Computed values

When Cd2OS (Cm) is calculated with r2SCAN0, the calculated Eg is 2.08 eV.

When Ti2NbV2Fe (C2/m, No. 12) (-3% biaxial strain parallel to (100)) is calculated with r²SCAN, the unit cell dimension a is 8.460 angstrom, the b is 4.972 angstrom, the unit-cell edge length c is 4.770 angstrom, the density ρ is 6.583 g cm⁻³, the mean nearest-neighbour (NN) spacing is 2.534 angstrom and the shortest center-to-vertex distance in the Ti coordination polyhedron is 2.765 angstrom.